First-principles data

Y6Ge3SeS2 [C2/m] was studied in r2SCAN, where its DOS at E_F equals 0.16 per eV per atom.

Ni21Sn2B6 [Fm-3m] was studied in r2SCAN, where its DOS at E_F equals 0.55 per eV per atom.